DFT results

formula; space group; system; method; result
CoNiB; Ima2; -; PBEsol; longest center-to-vertex distance in the Co coordination polyhedron 2.661 Å
orthorhombic Ce2CoAgIn; Pmc21, no. 26; biaxial ε∥ = +2%, (100) plane; PBE; "longest center-to-vertex distance in the Co coordination polyhedron 2.926 Å; lattice strain perpendicular to the (100) planes -2.384 %"
LaCoO3; Imma; -1.5% biaxial strain in the (010) plane; PBEsol; "longest center-to-vertex distance in the Co coordination polyhedron 1.951 Å; lattice strain perpendicular to the (010) planes 1.737 %"
orthorhombic NbMoRuCo; Pmmm, no. 47; biaxial ε∥ = -0.5%, (100) plane; PBEsol; "longest center-to-vertex distance in the Co coordination polyhedron 2.735 Å; lattice strain perpendicular to the (100) planes 0.637 %"
monoclinic FeCo2Pt; Cm, no. 8; ε_[001] = -0.75%, uniaxial; PBE; "longest center-to-vertex distance in the Co coordination polyhedron 2.740 Å; mean ε_trans 0.205 %"
monoclinic FeCo2NiB4; Pm, no. 6; biaxial ε∥ = +1%, (010) plane; LDA; "longest center-to-vertex distance in the Co coordination polyhedron 2.127 Å; lattice strain perpendicular to the (010) planes -0.967 %"
CoFe; Imma; +0.8% biaxial strain in the (001) plane; PBEsol; "longest center-to-vertex distance in the Co coordination polyhedron 2.813 Å; lattice strain perpendicular to the (001) planes -0.518 %"
monoclinic Ir2CoNi5Si8; Pm, no. 6; P = 6 GPa; PBE; "longest center-to-vertex distance in the Co coordination polyhedron 2.815 Å; ΔV/V0 -3.061 %"
orthorhombic Ru4RhCo3; Pmm2, no. 25; biaxial ε∥ = +1%, (001) plane; PBEsol; "longest center-to-vertex distance in the Co coordination polyhedron 2.662 Å; lattice strain perpendicular to the (001) planes -0.697 %"
monoclinic Co2GeSi; P21, no. 4; ε_[100] = -1%, uniaxial; PBEsol; "longest center-to-vertex distance in the Co coordination polyhedron 2.790 Å; mean ε_trans 0.312 %"
orthorhombic CoGe2; Cmce, no. 64; ε_[010] = +0.5%, uniaxial; PBEsol; "longest center-to-vertex distance in the Co coordination polyhedron 2.511 Å; mean ε_trans -0.138 %"
monoclinic CoPt3Si4; Pm, no. 6; biaxial ε∥ = +0.5%, (001) plane; r2SCAN; "longest center-to-vertex distance in the Co coordination polyhedron 2.885 Å; lattice strain perpendicular to the (001) planes -0.422 %"
monoclinic RuCoNi2; Cc, no. 9; ε_[100] = +2.4%, uniaxial; PBE; "longest center-to-vertex distance in the Co coordination polyhedron 2.656 Å; mean ε_trans -0.649 %"
orthorhombic RuRhCo2; Cmmm, no. 65; -; PBEsol; longest center-to-vertex distance in the Co coordination polyhedron 2.585 Å
monoclinic CoNi3Ge2Si2; Pm, no. 6; biaxial ε∥ = +4.5%, (001) plane; PBEsol; "longest center-to-vertex distance in the Co coordination polyhedron 2.998 Å; lattice strain perpendicular to the (001) planes -4.629 %"
orthorhombic FeCoNi; Imm2, no. 44; ε_[100] = -2%, uniaxial; PBEsol; "longest center-to-vertex distance in the Co coordination polyhedron 2.495 Å; mean ε_trans 0.594 %"